Computed values

hybrid DFT (HSE06) gives the (010) surface of WNiAl (space group Cmmm) (14.7 Å film) (remark: doubtful: it includes the strain energy of another functional's geometry) a surface energy γ of 3.5 J m-2.